First-principles data

| Formula | Case | Method | Remark | Result |
|---|---|---|---|---|
| surface-hydroxylated (-111)-oriented monoclinic HfO2 carrying 2.3 terminally bound and 2.3 bridged OH per nm² | reaction O-H* + HfCp(NMe2)3 → O-Hf(NMe2)3* + CpH (HfCp(NMe2)3 = (cyclopentadienyl)tris(dimethylamido)hafnium), 1.31 nm² cell | rev-vdW-DF2//r2SCAN+rVV10 | not checked against measurements; the gaseous product is hardly bound there | reaction energy (from the separated reactants to the adsorbed products) -1.07 eV |
| pristine Ru(10-10) | tetrakis(dimethylamido)hafnium adsorbed on a full inhibitor layer of aniline (bound by aniline → C6H6N* + ½ H2; 3.3 per nm²), less one molecule per cell,, 0.92 nm² cell, gas at 10 Pa | transition-state theory on rev-vdW-DF2//r2SCAN+rVV10 | not checked against measurements; crowded by its periodic images; its electronic state is in doubt; r2SCAN+rVV10's magnetism here may be an artefact; with estimated vibrations | log10 of the equilibrium fractional coverage by the intact molecule, ignoring reactions (250 °C) -5.5 |
| pristine TiN(100) | reaction Ru(cymene)(chd) → Ru(cymene)* + chd* (Ru(cymene)(chd) = (1,3-cyclohexadiene)(p-cymene)ruthenium) at a full inhibitor layer of acetylacetone (enol) (bound by Hacac → C5H7O2* + ½ H2; 3.4 per nm²), less one molecule per cell,, 1.78 nm² cell | r2SCAN+rVV10 | not checked against measurements; from a constrained structure, not a true saddle | transition-state energy (relative to the separated reactants) 4.24 eV |
| pristine Cu(111) | reaction Ru(EtCp)2 → C14H17Ru* + H* (by C-H scission; Ru(EtCp)2 = bis(ethylcyclopentadienyl)ruthenium) at a full inhibitor layer of thiophene (bound by thiophene → C4H3S* + ½ H2; 4.7 per nm²), less one molecule per cell,, 1.48 nm² cell | r2SCAN+rVV10 | - | Bader charge of the reacting Cu atom at the transition state 0.17 e; Bader charge of the reacting C atom at the transition state -0.19 e; Bader charge of the reacting H atom at the transition state -0.12 e |